DFT results

RbHg3 [#194] by DFT (r2SCAN) => ΔE_f -0.2 eV/atom
LiHfRhPt [#216] by DFT-PBEsol => ΔE_f -0.8 eV/atom
α-Mg2P2O7 [P21/c] by DFT (r2SCAN) => ΔE_f -2.8 eV/atom
RhH2 [#166] by DFT (r2SCAN) => ΔE_f 0.0 eV/atom
ZnInGaSe4 [#82] by r²SCAN+rVV10 => ΔE_f -0.7 eV/atom
LiNbCo2 [I4/mmm] by DFT (r2SCAN) => ΔE_f 0.1 eV/atom
antifluorite Li2S by DFT (r2SCAN) => ΔE_f -1.5 eV/atom; vs measured: formation enthalpy -441.4 kJ/mol, or -1.525 eV/atom (298.15 K)
ThTaN3 [#62] by r²SCAN+rVV10 => ΔE_f -1.8 eV/atom